Simulation summary

* Sr2Ir4InGe3 (P-4m2), neutral Ir vacancy (site 2 of 3), 30-atom cell, from the pure elements: HSE06 (remark: doubtful: it includes the strain energy of another functional's geometry) formation energy 1.7 eV
* Ga2SSe2 (I41md), neutral vacant S site (Va_S), 30-atom simulation cell, with respect to the elemental phases: r2SCAN+D4+SOC (remark: doubtful: it includes the strain energy of another functional's geometry) formation energy 2.8 eV
* Ta2NbNi3Al6 (Cm), neutral vacant Al site (Va_Al) (site 1 of 6), 36-atom simulation cell, with respect to the elemental phases: r2SCAN formation energy 2.0 eV
* Mg4Ag3Ge (R-3m), neutral vacant Ag site (Va_Ag) (14-fold site), 32-atom simulation cell, with respect to the elemental phases: OFR2 (remark: doubtful: it includes the strain energy of another functional's geometry) formation energy 0.4 eV